Calculated properties

| Crystal | Symmetry | System | Functional | Remark | Result |
|---|---|---|---|---|---|
| GaN(10-10), with one F on each top Ga and one H on each top N, after replacing 2.0 N per nm² by 3 F each | - | 0.99 nm² cell | HSE06//r2SCAN+rVV10 | a rebuilt layer, which a real surface needn't reach | vacuum level shift relative to the unmodified surface, referenced to the electrostatic potential deep in the slab 0.85 eV |
| metathesis reaction Sn(CH3)Cl + Al(CH3)3 → Sn(CH3)2 + Al(CH3)2Cl in the gas phase | - | - | CCSD(T)//ωB97X-D3(BJ) | not checked against measurements | enthalpy of reaction at 298 K -14.4 kJ/mol |
| single CuInP2S6-type layer of AgBiP2Se6 | - | zero-polarization structure, full cell relaxation | r2SCAN+rVV10 | not checked against measurements | total energy minus that of the polar form 0.99 meV per 10-atom cell |
| amorphous GeSe2 network | - | one Kr atom, most favorable site in one cell, center to nearest glass atom 3.33 Å before insertion, shortest contact after insertion 3.52 Å for Kr–Se, no thermal motion | r2SCAN+rVV10 | a learned potential made the glass | Bader effective charge of krypton -0.03 e; Δr_max of the host atoms 0.23 angstrom; glass deformation energy E_def 0.05 eV |
| β-Ga2O3 (010), clean surface | - | reaction GaCl3* + CH3CN(g) → GaCl3(CH3CN)* at a top Ga atom (originally bonded to 3 O), in-plane supercell area: 1.37 nm2 | rev-vdW-DF2//r2SCAN+rVV10 | not checked against measurements; a state may be metastable; the surface is metastable, as it has a lower form | ligand-uptake reaction energy -0.27 eV |
| fluorinated monoclinic ZrO2(-111), with 18.0 F per nm² | - | ligand transfer F* + SnCl4 → Cl* + SnFCl3, which hands Cl to a top Zr atom (originally bonded to 5 F and 3 O), 1.33 nm² cell | RPBE//r2SCAN+rVV10 | not checked against measurements; the ligand ends on another atom; the starting site has a lower form; the surface is metastable, as it has a lower form | energy of reaction between the separated reactants and the separated products 0.74 eV; E_des of the gaseous product -1.18 eV |
| disilicon dinitride oxide (Si2N2O) | Cmc21 | N-on-O antisite defect complexed with a B substitutional on Si, charge 0, spin 1, about C1 symmetry, nucleus: N with 1 B at 1.59 Å and 1 Si at 1.80 Å, part of the defect and with the most spin | hybrid DFT (HSE06) | - | ¹⁴N principal hyperfine coupling constant (smallest in magnitude) -15.6 MHz; ¹⁴N HFC principal value Aii (second largest in magnitude) 44.4 MHz; A(¹⁴N) principal value (largest in magnitude) 45.9 MHz; core-polarization correction to the ¹⁴N Fermi-contact hyperfine coupling -40.2 MHz |
| amorphous In-Ga oxide (In:Ga = 1:1) | - | In atom (bonded to 6 O at 2.06 to 2.49 Å), defect-free, quenched sample 7 | DFT (r2SCAN) | such values missed their lab check, which had only other elements; a learned potential made the glass | ¹¹⁵In C_Q 342 MHz; asymmetry parameter η of the electric field gradient tensor 0.52 |
| non-crystalline In–Ga–Zn oxide with [In]:[Ga]:[Zn] = 1:4:1 | - | O atom (bonded to 3 Ga; 2.51 Å from the defect) at an O vacancy holding two H (charge 0; as two H on metals; the missing O was bonded to 1 In, 1 Ga and 1 Zn; nearest metals Zn at 2.1 Å, Ga at 2.2 Å, In at 2.6 Å, Ga at 2.8 Å and Zn at 3.1 Å) | DFT (r2SCAN) | such values missed their lab check; a learned potential made the glass | C_Q(¹⁷O) 4.47 MHz; asymmetry parameter η of the electric field gradient tensor 0.73 |
| SiH3(NMe2) adsorbed on AlN(10-10), with one OH on each top Al and one H on each top N | - | non-dissociative adsorption, θ = 1.08 nm⁻² | r2SCAN+rVV10 | the surface is metastable, as it has a lower form | deformation energy of the substrate 0.11 eV; molecular deformation energy on adsorption 0.01 eV; interaction energy of the deformed adsorbate and surface -0.68 eV; non-local van der Waals contribution to the adsorption energy -0.29 eV |
| hydroxylated TiO2 (anatase) (001), terminal OH density 4.7/nm² | - | band of the O-H stretch of hydrogen-bonded OH bonded to Ti (the higher in wavenumber of 2 such; one mode per cell), slab model with a cell area of 1.3 nm² | DFT-PBEsol | the real surface's full reconstruction is left out | mean internuclear distance r of the bonds taking part in the stretch 1.026 angstrom |
| amorphous In-Ga oxide (In:Ga = 2:1) | - | O atom (bonded to 4 In at 2.06 to 2.36 Å), defect-free, quenched sample 3 | HSE06 on r2SCAN geometries | such values missed their lab check; a learned potential made the glass | C_Q(¹⁷O) 2.67 MHz |